DFT results

Task: estimate the MACE-MPA-0+D3(BJ) (machine-learned potential) result for yttrium scandium indium nitride (YSc2In2N5) (Immm, No. 71) (-0.8% biaxial strain parallel to (001)).
Answer: E(ε) − E(0) 2.040 meV/atom and mean biaxial stress (tension positive) -3.308 GPa

Q: What does PW91 give for β-Si3N4 (initial space group P63/m) (remark: doubtful: it includes the strain energy of another functional's geometry)?
A: The energy relative to the I-43d phase is -98.87 meV/atom.

Q: What does PET-OMAD-S (machine-learned potential) give for zirconium lead sulfide (ZrPbS) (P4/nmm, No. 129)?
A: The cell volume per atom is 21.4 Å^3/atom.

Q: What does r2SCAN give for AgLaOSe (P3m1, No. 156) (remark: doubtful: the gap is so narrow that the bands may be inverted)?
A: The electron band mass is 0.17 m0.

Q: What does TPSS give for In4Al2As3Sb3 (P3m1)?
A: The calculated bandgap is 0.00 eV.

Q: What does PET-OMAD-S (machine-learned potential) give for hcp Mg (P63/mmc) (-2.4% biaxial strain in the (11-20) plane, other dimensions held)?
A: The E(ε) − E(0) is 7.169 meV/atom and the mean biaxial stress (tension positive) is -2.258 GPa.

Q: What does rVV10 give for ordered GeTe0.5Se0.5 (Pmc2_1, No. 26) (+2.4% biaxial strain parallel to (001), zero out-of-plane strain)?
A: The average nearest-neighbor distance ⟨dNN⟩ is 2.677 Å, the smallest first-neighbour distance of germanium is 2.583 Å and the longest Ge–neighbour distance in the first coordination sphere is 2.847 Å.

Task: estimate the PBE result for WO3 (Cmcm) (-3% uniaxial strain along [100], other dimensions held) (remark: doubtful).
Answer: average nearest-neighbor distance ⟨dNN⟩ 1.810 Å and smallest first-neighbour distance of oxygen 1.780 Å